Simulation summary

B2Fe3 (space group P4/mbm, tetragonal) was studied in r2SCAN (remark: doubtful), where its formation energy equals -0.25 eV/atom.

The (0001) surface of Rb2HfCl6 (space group R-3) (11.6 Å film) was studied in N12-SX, where its calculated VBM–CBM gap equals 5.69 eV.

Within r2SCAN+rVV10, Bi substituting for Cd in AgCuCdSiSe4 (space group I-4) (1 in 4) (remark: doubtful) is found to have a net spin magnetic moment per cell of 0.185 μB and a largest on-site spin moment of 0.051 μB.

In2MnS6Zr2 (space group C2/m, monoclinic) was studied in HSE06 (remark: not the ground state), where its magnetic moment per atom equals 0.45 μ_B/atom.

The (001) surface of IrBiTe (space group P213) (16.3 Å film) was studied in HSE06, where its conduction band minimum below the vacuum level equals 4.37 eV.

Ga3InPdSr (space group Cmcm, orthorhombic) was studied in r2SCAN, where its average Ga nearest-neighbor distance equals 2.709 Å.

Within LDA, the MoRh2Zn(110) surface (space group P4/mmm, tetragonal) (film thickness 7.9 Å) is found to have a D(E) averaged from about 0.2 eV below to about 0.2 eV above EF of 0.779 states/eV per atom.

Within HSE06, a P-on-O substitution in Ba2HfNbO6 (space group I4/mmm, tetragonal) (1 of 18 replaced) is found to have a substitution energy of 5.80 eV.

Within PBEsol, CdGa2HfO6 (space group P-3m1) is found to have an elastic tensor component C33 of 274.6 GPa, an elastic tensor component C44 of 65.09 GPa, a Poisson's ratio from the Hill-averaged bulk and shear moduli of 0.355, a polycrystalline P-wave velocity of 5.818 km/s, a S-wave velocity of the polycrystalline material of 2.760 km/s and a θD from the mean sound velocity of 407.0 K.

Mo4VW8 (space group R-3m, rhombohedral) was studied in PET-OMat-S (machine-learned potential), where its elastic tensor component C44 equals 134.0 GPa, its Poisson's ratio from the Hill-averaged bulk and shear moduli equals 0.302, its polycrystalline P-wave velocity equals 5.359 km/s, its S-wave velocity of the polycrystalline material equals 2.855 km/s and its θD from the mean sound velocity equals 378.2 K.

the InNa5S4(001) surface (space group P2_1/m, monoclinic) (film thickness 15.6 Å) was studied in PBEsol, where its γ_surf equals 0.32 J/m².

An Al-on-Zn substitution in ordered Mg0.5Zn0.5Se (space group Pmn2_1, orthorhombic) (6.25% Al substitution) was studied in r2SCAN, where its calculated largest Eg near the Fermi energy equals 2.467 eV and its calculated E_LUMO − E_HOMO equals 0.000 eV.

Within r2SCAN, the BiGa2In6(100) surface (space group C2/m, monoclinic) (film thickness 9.6 Å) (remark: doubtful: it includes the strain energy of another functional's geometry) is found to have a γ_surf of 0.34 J/m².

Within MACE-MPA-0 (machine-learned potential), Ba2S4V (space group I4/mmm, tetragonal) is found to have a VRH shear modulus G of 25.61 GPa, a VRH Young's modulus of 67.00 GPa, an elastic tensor component C11 of 81.50 GPa, an elastic tensor component C12 of 45.44 GPa, an elastic tensor component C13 of 40.64 GPa and an elastic tensor component C33 of 110.7 GPa.

α-quartz O2Si (space group P3_221, trigonal) was studied in B1WC, where its calculated largest Eg near the Fermi energy equals 7.459 eV and its calculated E_LUMO − E_HOMO equals 7.459 eV. Experimentally, it has a band gap of 9.0 eV (quartz, approximate).

Within r2SCAN+D3(BJ), a neutral Mg monovacancy in Mg2ScZn9 (space group C2/m, monoclinic) (36-atom simulation cell) is found to have a D(E) averaged from about 0.4 eV below to about 0.4 eV above EF of 0.327 states/eV per atom.

ordered Sn0.6Si0.4 (space group Imma, orthorhombic) was studied in r2SCAN, where its bulk elastic modulus equals 57 GPa.

Within MACE-MPA-0 (machine-learned potential), an O-on-C substitution in CSc5 (space group R-3m, rhombohedral) (1 of 4 replaced) is found to have a substitution energy of -5.26 eV.

the SSeSn(001) surface (space group F-43m, cubic) (film thickness 10.6 Å) was studied in HISS, where its calculated smallest direct gap equals 1.506 eV.

The (010) surface of Cd4ZnTe5 (space group Cm) (6.8 Å film) was studied in rev-vdW-DF2 (remark: doubtful: it includes the strain energy of another functional's geometry), where its γ_surf equals 0.35 J/m².

The (110) surface of epsilon-Ti2N (space group P42/mnm) (13.9 Å film) was studied in HSE06, where its D(E) averaged from about 0.2 eV below to about 0.2 eV above EF equals 0.411 states/eV per atom.

Within HSE06, the (11-20) surface of BaCa2Br6 (space group P-31m) (14.7 Å film) is found to have a calculated smallest direct gap of 5.515 eV.

the CoGePt(11-20) surface (space group P3m1, trigonal) (film thickness 4.0 Å) was studied in PBEsol, where its γ_surf equals 1.52 J/m².

A Br-on-S substitution in BFS (space group Amm2, orthorhombic) (1 of 8 replaced) was studied in MS-B86bl (remark: doubtful: the moment doesn't fit the electron count, so bands are partly filled on this k-mesh), where its calculated largest Eg near the Fermi energy equals 2.706 eV and its calculated E_LUMO − E_HOMO equals 0.000 eV.